Within HSE, monoclinic Br6 Lu1 Rb3 (P2_1/c) is found to have a calculated Eg of 5.77 eV.

When TeO2 (amorphous) is measured, the optical gap is 3.79 eV (bulk glass). Within DD-r2SCANH with spin-orbit coupling, TeO2 (P21/c) is found to have a calculated Eg of 4.17 eV.